Simulation summary

crystal; symmetry; case; method; remark; result
Fe5Sn2Si; Cmmm, #65; under uniaxial strain of +1.5% in the [010] direction; GGA-PBEsol; not the ground state; "density of states N(E) averaged over approximately E_F ± 0.4 eV 1.031 states/eV per atom; spin polarization near E_F 12.66 %; largest on-site spin moment 2.554 Bohr magnetons; strain energy E_s 0.822 meV atom⁻¹; σ (uniaxial, tension positive) 1.377 GPa"
WSn4S8Se2; P3m1, #156; -; r2SCAN+rVV10; -; density of states N(E) averaged over approximately E_F ± 0.4 eV 0.143 states/eV per atom
BiAsS; Pnma, #62; -; v2-sregTM; -; density of states N(E) averaged over approximately E_F ± 0.4 eV 0.081 states/eV per atom
Al3B3Sb4As2; P3m1, #156; under biaxial strain of -2.4% in the (0001) plane, other dimensions fixed; DFT-LDA; -; density of states N(E) averaged over approximately E_F ± 0.4 eV 0.141 states/eV per atom
SrPt4O8; R-3m; -; WC; doubtful: the cells may be in different spin or electronic states, so their differences needn't come from the stated change; density of states N(E) averaged over approximately E_F ± 0.4 eV 0.693 states/eV per atom
CoPt7Ge4; Pm, #6; under biaxial strain of +3% in the (001) plane, other dimensions fixed; GGA-PBEsol; -; "density of states N(E) averaged over approximately E_F ± 0.4 eV 0.429 states/eV per atom; ⟨σ_∥⟩ (tension positive) 10.69 GPa"
RuCo3Ni4Ge4; P3m1, #156; -; GGA-PBEsol; -; "density of states N(E) averaged over approximately E_F ± 0.4 eV 0.826 states/eV per atom; spin polarization near E_F -7.60 %; largest on-site spin moment 0.421 Bohr magnetons"
Hf2TiIrO8; C2/m; -1.5% biaxial strain in the (001) plane; r²SCAN; -; "density of states N(E) averaged over approximately E_F ± 0.4 eV 0.215 states/eV per atom; spin polarization near E_F -71.59 %; largest on-site spin moment 0.648 Bohr magnetons; strain energy E_s 5.067 meV atom⁻¹; ⟨σ_∥⟩ (tension positive) -4.430 GPa"
Ni3AgIn4; P4/mmm, #123; P4/mmm ordering, 50% unlike pairs; AM05; -; "density of states N(E) averaged over approximately E_F ± 0.4 eV 0.422 states/eV per atom; energy difference ΔE with respect to the Im-3m ordered configuration -23.37 meV atom⁻¹"
UNi2B2C; I4/mmm, #139; -; PBEsol+SOC; -; "density of states N(E) averaged over approximately E_F ± 0.4 eV 0.980 states/eV per atom; largest on-site spin moment 0.807 Bohr magnetons; largest single-atom μ_orb (magnitude) 1.031 Bohr magnetons"
Ti6NbAl5; Cmmm, #65; -; r2SCAN+rVV10+SOC; -; density of states N(E) averaged over approximately E_F ± 0.4 eV 0.773 states/eV per atom
Ta8Co2AlGa; P422; -3% biaxial strain in the (001) plane, other dimensions held; GGA-PBEsol; -; "density of states N(E) averaged over approximately E_F ± 0.4 eV 0.753 states/eV per atom; strain energy E_s 48.16 meV atom⁻¹; ⟨σ_∥⟩ (tension positive) -17.14 GPa"
LaCeCu2Ge2; P-6m2, #187; using the LaCeCu2Si2 cell parameters; r²SCAN; -; "density of states N(E) averaged over approximately E_F ± 0.4 eV 0.674 states/eV per atom; spin polarization near E_F 38.96 %; largest on-site spin moment 0.934 Bohr magnetons"
Hf4FeGa; P4/mcc, #124; -; HSE; -; density of states N(E) averaged over approximately E_F ± 0.4 eV 0.641 states/eV per atom
Nb5In11; P4mm, #99; -; mBEEF; -; density of states N(E) averaged over approximately E_F ± 0.4 eV 0.470 states/eV per atom
Ta8Ru3Cd; P4/mmm, #123; -; BEEF-vdW; -; density of states N(E) averaged over approximately E_F ± 0.4 eV 0.875 states/eV per atom
Sb3Al5N7P; P3m1, #156; -; r²SCAN; -; density of states N(E) averaged over approximately E_F ± 0.4 eV 0.272 states/eV per atom
VPt3S3Se5; P3m1, #156; -; MS0; -; "density of states N(E) averaged over approximately E_F ± 0.4 eV 0.211 states/eV per atom; spin polarization near E_F 52.17 %; largest on-site spin moment 1.641 Bohr magnetons"
Ni6Au2SnPb11; Pm, #6; -; SOGGA11; -; density of states N(E) averaged over approximately E_F ± 0.4 eV 0.498 states/eV per atom
TaGe2; Pnma; +1% uniaxial strain along [100]; HISS; -; density of states N(E) averaged over approximately E_F ± 0.4 eV 0.339 states/eV per atom
Sc6Zn5In; Cmmm, #65; -; DFT-LDA; -; density of states N(E) averaged over approximately E_F ± 0.4 eV 0.807 states/eV per atom
FeIr2Zn; R-3m, #166; ferromagnetic alignment; HSE12s; -; "density of states N(E) averaged over approximately E_F ± 0.4 eV 0.361 states/eV per atom; spin polarization near E_F -37.17 %; largest on-site spin moment 3.634 Bohr magnetons"
PdNi6Au3Sn2; P-3m1, #164; -; GGA-PBEsol; -; density of states N(E) averaged over approximately E_F ± 0.4 eV 0.774 states/eV per atom
RhSn2; Cmce, #64; under uniaxial strain of +1% in the [100] direction; OFR2; doubtful: the average over energy may be far from the value at the Fermi level itself, and can even change the other way; density of states N(E) averaged over approximately E_F ± 0.4 eV 0.379 states/eV per atom
C14 TiCr2; -; -1% isotropic strain within the (0001) plane; WC; -; density of states N(E) averaged over approximately E_F ± 0.4 eV 0.779 states/eV per atom
C12H16Cl2AuN4O2; P-1, #2; +1.6% isotropic strain within the (001) plane; rVV10; doubtful: the average over energy may be far from the value at the Fermi level itself, and can even change the other way; density of states N(E) averaged over approximately E_F ± 0.4 eV 0.074 states/eV per atom
Fe5In2Si; Fmmm; -; r²SCAN; not the ground state; "density of states N(E) averaged over approximately E_F ± 0.4 eV 0.915 states/eV per atom; spin polarization near E_F -40.43 %; largest on-site spin moment 2.642 Bohr magnetons"
Co5Ni2Si2Ge2; P3m1, #156; -; r²SCAN; -; "density of states N(E) averaged over approximately E_F ± 0.4 eV 0.623 states/eV per atom; spin polarization near E_F -25.45 %; largest on-site spin moment 1.554 Bohr magnetons"
Mo3PtS4Te4; R3m, #160; -; GGA-PBEsol; -; density of states N(E) averaged over approximately E_F ± 0.4 eV 0.354 states/eV per atom
In2B4PSb5; P3m1, #156; +1.5% isotropic strain within the (0001) plane; HLE17; -; density of states N(E) averaged over approximately E_F ± 0.4 eV 0.342 states/eV per atom
H4FeO2Br2; C2/m, #12; AFM ↑↑↓↓; r²SCAN; -; "density of states N(E) averaged over approximately E_F ± 0.4 eV 0.277 states/eV per atom; largest on-site spin moment 3.625 Bohr magnetons; total energy with respect to the ferromagnetically initialised state 1.976 meV per Fe atom"
VPd5Te; P4/mmm, #123; -; OFR2; -; "density of states N(E) averaged over approximately E_F ± 0.4 eV 0.797 states/eV per atom; largest on-site spin moment 1.678 Bohr magnetons"